DFT results

Calculations on the etch step (*O)3Si(NH2) + HF(g) + HF(g) → (*O)3SiF + HF(g) + NH3(g) (HF replacing NH2, with a second HF as the proton's relay) on α-cristobalite SiO<sub>2</sub>(101) surface with 4.9 NH<sub>2</sub> groups per nm² (in-plane cell area of 1.63 nm²) with rev-vdW-DF2//r2SCAN+rVV10 (remark: r2SCAN+rVV10 missed its lab check on barriers; the surface is metastable, as it has a lower form) yield a ΔE‡ relative to the adsorbed reactants of 0.72 eV, an energy of the transition state with respect to the infinitely separated reactants of -0.67 eV, a backward barrier from the surface-bound products of 0.73 eV and an overall reaction barrier, taken as the greatest climb from any state to a later one on the energy profile including desorption of 0.82 eV. With DFT-r2SCAN, we obtain for a missing O atom adjacent to Zr replacing Ga in monoclinic Ga<sub>2</sub>O<sub>3</sub> (with the Ga site 6-coordinated by O (⟨d⟩ = 2.00 Å) and the O site 3-coordinated by Ga (⟨d⟩ = 1.87 Å), net spin moment 1 μ_B at q = +2, 0 μ_B at q = +1, q = +2 metastable) (remark: one charge is never the lowest (negative U); the pair isn't bound at some charges) a total mass-weighted distortion ΔQ (+2/+1) of 3.63 amu^½ Å and a ΔR<sub>max</sub> between charge states +2 and +1 of 0.27 Å. Calculations on an O atom (bonded to 4 In at 2.07 to 2.33 Å) in a-InGaZnO (In:Ga:Zn = 2:1:1) (defect-free, melt-quenched sample 8) with HSE06 on r2SCAN geometries (remark: such values missed their lab check; a learned potential made the glass; the sign means little, as η is near 1) yield a ¹⁷O quadrupolar coupling constant C_Q of -1.28 MHz. Calculations on an In atom (bonded to 6 O; 2.69 Å from the defect) at interstitial H (charge +1; as a hydroxyl; nearest metals Ga at 2.6 Å, In at 2.7 Å, In at 2.7 Å, Ga at 3.0 Å and Zn at 3.4 Å) in glassy InGaZnO<sub>4</sub> with DFT-r2SCAN (remark: such values missed their lab check, which had only other elements; a learned potential made the glass; includes a lasting rearrangement of the glass) yield a ¹¹⁵In nuclear quadrupole coupling constant (C_Q) of -248 MHz and an asymmetry parameter η of the electric field gradient tensor of 0.25. Calculations on an O atom (bonded to H and C; accepting an H bond from O, donating an H bond to O) of intact adsorbed hexafluoroacetylacetone (enol) on hydroxylated m-HfO<sub>2</sub>(-111) surface with terminal OH, bridging OH and H<sub>2</sub>O coverages of 2.3, 2.3 and 2.3 nm⁻² (θ = 0.76 nm⁻²) with r2SCAN ΔSCF on r2SCAN+rVV10 geometries (remark: its lab check passed, but had no case like this; at best metastable, as a reacted form is lower; a bond of the surface opens) yield an O 1s core ionization energy (relative to the vacuum level of the surface with no adsorbate, calibrated using one experimental peak) of 537.59 eV, a ΔE<sub>B</sub>(O 1s) relative to the substrate line of 2.85 eV, an initial-state component of the O 1s binding energy shift with respect to the substrate line of 1.40 eV and an O 1s XPS shift due to final-state effects, measured from the substrate's own peak of 1.45 eV. Calculations on Os replacing Al in Al<sub>3</sub>Ni<sub>2</sub> (space group P-3m1) (lowest-energy inequivalent site, rich limits bounded by the elemental phases or spontaneous vacancy formation, competing compounds not considered) with RPBE on r2SCAN geometries (remark: not checked against measurements) yield a dissolution energy of Os from bulk Os (Ni-rich) of 1.27 eV and a dissolution energy of Os from bulk Os (Al-rich) of 2.26 eV. With transition-state theory on RPBE//r2SCAN+rVV10, we obtain for the reaction PH3(g) → PH2* + H* (dissociative adsorption) at two neighbouring top atoms (bare Si and bare Si) on 4H-polytype SiC(0001) otherwise covered by H (surface supercell of 0.98 nm²) (remark: r2SCAN+rVV10 missed its lab check on barriers; a spin crossing wasn't calculated) a common logarithm of the rate constant in s⁻¹ for the adsorbed reactant to cross the barrier at 1100 °C of 12.5. With RPBE on rescaled PBEsol geometries, we obtain for a suspended (100)-oriented film, 0.52 nm in thickness, of Ni (space group Fm-3m) (3-layer slab at 300 K, current in the [001] direction) (remark: not checked against measurements) a ballistic-limit G/W of 11.2 G₀/nm, a Sharvin conductance per unit area of 1.63 ×10¹⁵ S/m², a conductance per unit cross section relative to bulk in the ballistic limit of 0.924, a (σ/τ)/(σ/τ)_bulk at equal constant τ of 0.963 and a majority-spin fraction of the ballistic conductance of 31 %. Calculations on 2L MoSSe (SeMoS–SMoSe, AbA BcB stacking) (under 4 GPa of vertical compressive stress, atomic planes lettered upward, capitals mark anions) with optB86b-vdW (remark: not checked against measurements; sensitive to the choice of valence shells) yield an interlayer gap Δz between the interfacial atomic planes of 2.671 Å.